Within optB88-vdW//rev-vdW-DF2, the step in which adsorbed Rh(CH2CHCH2)3 and adsorbed O react to give adsorbed Rh(CH2CHCH2)2(CH2CHCH) and adsorbed OH on Rh(100) (remark: the same calculation in rev-vdW-DF2 missed its lab check; a bond is so stretched that an adsorbate may be little more than its pieces; the barrier may be far too high, as the path may not begin at the reactant's lowest pose) is found to have an E_act vs. separately adsorbed reactants of 0.90 eV.

Within r2SCAN meta-GGA, an O vacancy with one H 3.8 Å away (charge 0; as H on metal; the missing O was bonded to 1 In and 2 Zn; the metals nearest to the vacant site are Zn at 1.8 Å, In at 1.9 Å, Zn at 2.1 Å, Zn at 2.5 Å and Zn at 3.2 Å) in amorphous InGaZnO4 of low density (5.24 g/cm³) (remark: not checked against measurements; a learned potential made the glass; this form is never the stable one in HSE06) is found to have an RMS field spread σB of the whole In, Ga and H EPR hyperfine pattern about its center of gravity of 97.8 mT, a standard deviation of the full EPR spectrum due to In, Ga and H hyperfine splittings excluding the largest-contributing nucleus of 11.9 mT and a participation ratio (PR) of the spin density as a fraction of a roughly 170-atom cell of 0.056.

An O atom (in C3H9O4Si; bonded to O and Si) of the adsorbed product of the step O-SiHMe(OEt)* + O3 → O-SiH(OEt)(OOOMe)* (earlier: SiHMe(OEt)2 binds at O-H and loses OEt as EtOH) on α-cristobalite SiO2(101) with 4.9 single silanols per nm² (coverage 0.61 per nm²) was studied in HSE06 ΔSCF on r2SCAN+rVV10 geometries (remark: not checked against measurements; the product may have lower forms; less sure, as electrons probably drifted into a level that the hole pulls down), where its O 1s core-level shift (CLS) from O bonded to O in the free O3 molecule equals -3.24 eV.

Ir(MeCp)(chd) adsorbed on Ir(211) precovered with 1.6 (MeCp) per nm² (1.82 nm² cell, chd: 1,3-cyclohexadiene) was studied in r2SCAN+rVV10//rev-vdW-DF2 (remark: the same calculation in rev-vdW-DF2 missed its lab check on clean surfaces; an adsorbate's ring lies on the surface, and has nearly left its metal), where its adsorption energy, with more negative values meaning stronger binding equals -3.83 eV.

A complex of substitutional sulfur on the oxygen site and substitutional titanium on the hafnium site in monoclinic hafnium oxide (charge +2, on the O site with 3 Hf at 2.04 to 2.14 Å, atom: O with 1 S at 1.68 Å, 1 Ti at 2.19 Å and 2 Hf at 2.22 to 2.26 Å, 1.7 Å from the defect) was studied in r2SCAN ΔSCF (remark: such values missed their lab check), where its ΔEB(O 1s) relative to the same site in the perfect lattice equals 2.42 eV, its O 1s core-level binding energy shift relative to the average over O sites in the perfect crystal equals 2.17 eV, its O 1s BE shift due to initial-state effects, relative to the same lattice site in the pristine bulk equals 2.68 eV and its final-state relaxation contribution to the O 1s BE shift from the perfect-lattice value at the same site equals -0.26 eV.

Within LAK on r2SCAN geometries, an O atom (bonded to 2 In and 1 Ga; 3.23 Å from the defect) at an O vacancy (charge +2; the missing O was bonded to 1 In, 1 Ga and 2 Zn; nearest metals In at 2.2 Å, Zn at 2.3 Å, Ga at 2.5 Å, Zn at 2.6 Å and In at 3.6 Å) in a-In–Ga–Zn–O with cation ratio In:Ga:Zn = 3:2:1 (remark: such values missed their lab check; a learned potential made the glass; includes a lasting rearrangement of the glass) is found to have a ¹⁷O QCC (C_Q) of 3.89 MHz.

Within r2SCAN+rVV10 on r2SCAN geometries, the recoil ejection of Ti(OH) from the surface of hydroxylated anatase TiO2(001), with 4.7 terminal OH per nm² (recoil group: whole Ti(OH), direction: outward normal, Ti-O bonds to surface: 4, depth of group's Ti below highest atom: 2.25 Å, cell: 1.28 nm², temperature: 0 K) (remark: not checked against measurements) is found to have an energy cost of removing a neutral Ti(OH) group with both fragment and surface held rigid of 17.50 eV.

Within optB86b-vdW, a vdW heterojunction of 1L MgBr2 on 1L GaSe with antiparallel AbbA-BaC stacking order (stacking sequence read from the bottom up, capital letters denote anions, lattice-matched by strain) (remark: not checked against measurements; sensitive to the choice of valence shells) is found to have an interlayer distance between facing atomic planes of 3.297 Å.

Within r2SCAN meta-GGA, a single O atom inserted into amorphous Ti35Al15N50 (in one cell, at the most stable site, with nearby atoms Al 1.76, Ti 1.93, Al 2.00 Å away) (remark: a most stable site has a host atom moved to another place, and a lower one may have been missed; a learned potential made the glass) is found to have a partial charge on oxygen from Bader analysis of -1.54 e, an approximate partial volume of O of 8.9 Å³, a ΔM_cell on adding O of -0.27 μ_B and a largest displacement of any host atom (here N) of 3.03 Å.

One impact of a neutral 25 eV Ar atom on Mo(110), with half a layer of O in threefold hollows (2×1) (incident along the normal, on a line that passes 0.97 Å from Mo 0.1 Å below the top and 1.70 Å from Mo at the top, slab at 0 K) was studied in r2SCAN molecular dynamics (remark: not checked against measurements; one trajectory, not a mean), where its number of target bonds broken and not re-formed equals 0.00.

Within HSE06-D3(BJ)//r2SCAN+rVV10, the reaction GeH3SiH3(g) → GeH3* + SiH3* (dissociative adsorption; GeH3 goes to the Si adatom and SiH3 to the Si rest atom) at an adatom and the nearest rest atom (bare Si and bare Si) on clean Si(111)-2×2 with adatoms (1.54 nm² cell) (remark: not checked against measurements) is found to have a pre-reaction adsorption energy, negative when bound of -0.56 eV and a ΔE_rxn from the separated reactants to the product of -2.46 eV.

SiCl3N(CH3)2* on Si/Ti-terminated Ti5Si3(0001) was studied in detailed balance with unit sticking on optB88-vdW//rev-vdW-DF2 (remark: the same calculation in rev-vdW-DF2 missed its lab check on binding energies; the program warned about an electronic state; some starts fell apart, so it may be short-lived), where its log10(kd/s⁻¹) for desorption at 200 °C equals 7.1, its log10(kd/s⁻¹) for desorption at 300 °C equals 9.1 and its log10(kd/s⁻¹) for desorption at 400 °C equals 10.4.